Computed values

Within PBEsol on HSE06 geometries, Co incorporated on the Ga sublattice (CoGa) in wurtzite gallium(III) nitride (charge -1, spin 3/2, about C3v symmetry, nucleus: Ga with 4 N at 1.94 to 1.95 Å, 5.17 Å from the atom with the most spin) (remark: the isotropic part lacks core polarization) is found to have an isotropic ⁶⁹Ga hyperfine coupling a of 1.90 MHz and an axial ⁶⁹Ga hyperfine coupling b (A∥ = a + 2b) of 0.22 MHz.